| compound | symmetry | theory | result |
|---|---|---|---|
| BaAl2 | I41/amd | r2SCAN meta-GGA | largest atomic magnetic moment 0.13 μ_B; magnetisation μ0M 0.11 T; unsigned degree of spin polarisation at EF 13 %; lowest energy among non-FM spin configurations, referenced to FM 9 meV per magnetic atom |
| cubic Fe5NaO8 | F-43m | r2SCAN+U | largest atomic magnetic moment 3.94 μ_B; magnetisation μ0M 1.12 T; lowest energy among non-FM spin configurations, referenced to FM -107 meV per magnetic atom |